Q: What does r2SCAN give for Sr2TmNbO6 (Imm2)?
A: The density-of-states mass of conduction electrons is 1.7 m_e, the effective density of states in the conduction band at 300 K is 5.6e+19 cm^-3, the energy separation between the two lowest conduction bands is 0.01 eV, the effective mass (holes) is 1.8 m_e, the mh* (DOS) is 3.4 m_e and the effective density of states in the valence band at 300 K is 1.6e+20 cm^-3.

Task: estimate the r²SCAN+rVV10 shifted to the HSE06 gap result for C14H14O6 (P-1, #2).
Answer: calculated onset–gap separation (E_onset − E_gap) 0.15 eV, photon energy hν at the 10 per micron onset of direct absorption 2.79 eV, direct-transition absorption coefficient α(589 nm) 0.00 per μm and maximum theoretical PV efficiency for a 0.5-micrometer-thick absorber (direct absorption only) 10.0 %

Task: estimate the r2SCAN result for Nb2Co7 (Fmmm, #69).
Answer: N(EF) 1.00 per eV per atom

Task: estimate the r2SCAN result for Ni3Cu (P-6m2, #187).
Answer: ΔHf 0.05 eV/atom

Q: What does r2SCAN give for HfMn2Pd8 (C2/m)?
A: The cell volume per atom is 15.3 Å³/atom.

Q: What does r2SCAN give for Sc6NiPd5 (Immm, #71)?
A: The interband imaginary permittivity ε″ at 0.5 eV is 7.7, the interband imaginary permittivity ε″ at 0.75 eV is 9.6, the interband imaginary permittivity ε″ at 1 eV is 16, the interband imaginary permittivity ε″ at 1.25 eV is 9.1, the interband imaginary permittivity ε″ at 1.5 eV is 5.9 and the interband imaginary permittivity ε″ at 2 eV is 6.3.

Task: estimate the r2SCAN result for Na4YSc3Se8 (R-3m, #166).
Answer: energy above hull (E_hull) 8 meV atom⁻¹, cohesive energy 4.42 eV/atom and crystallographic density Dx 4.16 g/cm³

Task: estimate the r2SCAN result for MgSnTeO6 (P-31c).
Answer: electric field gradient (EFG) Vzz at magnesium nuclei 0.164 ×10²¹ V/m², magnesium electric field gradient (EFG) asymmetry parameter 0.00, magnitude of the Mg quadrupole coupling constant 0.790 MHz, highest pure quadrupole resonance frequency of magnesium 0.237 MHz, electric field gradient (EFG) Vzz at tin nuclei 7.65 ×10²¹ V/m² and tin electric field gradient (EFG) asymmetry parameter 0.00

Task: estimate the r2SCAN result for TiNiRhGe (I-4m2, #119).
Answer: mean interband ε″ (800–2500 nm) 31

Q: What does r²SCAN+U give for K2FeO3 (C2/c)?
A: The energy above hull (E_hull) is 13 meV atom⁻¹ and the crystallographic density Dx is 3.30 g/cm³.

Task: estimate the r²SCAN+rVV10 shifted to the HSE06 gap result for Fr2LiGdCl6 (Fm-3m, #225).
Answer: long-wavelength limit of the optical refractive index n∞ 1.70, electronic dielectric constant 2.90, RI at 589 nm 1.72, Abbe number 55, photon energy hν at the 1 per micron onset of direct absorption 6.22 eV and calculated onset–gap separation (E_onset − E_gap) 0.07 eV

Task: estimate the r²SCAN+rVV10 result for Ca3LaSe4 (I4/mmm).
Answer: interband imaginary permittivity ε″ at 0.5 eV 0.13, interband imaginary permittivity ε″ at 0.75 eV 0.26, interband imaginary permittivity ε″ at 1 eV 1.1, interband imaginary permittivity ε″ at 1.25 eV 0.31, interband imaginary permittivity ε″ at 1.5 eV 0.56 and interband imaginary permittivity ε″ at 2 eV 0.78

Q: What does r2SCAN give for BaAu6Sb4 (P-6)?
A: The real permittivity ε′ at 633 nm is -3.9 and the imaginary part of the relative permittivity at 633 nm is 22.

Task: estimate the r2SCAN result for TiNi2Ir (P4/mmm, #123).
Answer: electric field gradient (EFG) Vzz at titanium nuclei 1.92 ×10²¹ V/m², titanium electric field gradient (EFG) asymmetry parameter 0.00, magnitude of the Ti quadrupole coupling constant 11.4 MHz, highest pure quadrupole resonance frequency of titanium 2.45 MHz, electric field gradient (EFG) Vzz at nickel nuclei 2.00 ×10²¹ V/m² and nickel electric field gradient (EFG) asymmetry parameter 0.92

Task: estimate the r2SCAN result for La2Ag3ZnIn4 (P-4m2).
Answer: magnitude of the Zn quadrupole coupling constant 7.08 MHz and highest pure quadrupole resonance frequency of zinc 2.12 MHz

Q: What does r²SCAN+rVV10 give for RbGdMgSe3 (Cmcm)?
A: The electric field gradient (EFG) Vzz at rubidium nuclei is 1.02 ×10²¹ V/m², the rubidium electric field gradient (EFG) asymmetry parameter is 0.38, the magnitude of the Rb quadrupole coupling constant is 3.29 MHz, the highest pure quadrupole resonance frequency of rubidium is 1.69 MHz, the electric field gradient (EFG) Vzz at gadolinium nuclei is 8.77 ×10²¹ V/m² and the gadolinium electric field gradient (EFG) asymmetry parameter is 0.44.